Simulation summary

G0W0 from r2SCAN, with spin-orbit coupling where it matters, at 300 K gives SiC (space group P63) (start: r²SCAN, carriers: holes) a DOS mass of holes mdh from G0W0 quasiparticle bands of 1.56 m₀. G0W0 from r2SCAN, with spin-orbit coupling where it matters, at 300 K gives ZnGaSbTe (space group No. 160) a DOS mass of holes mdh from G0W0 quasiparticle bands of 0.30 m₀.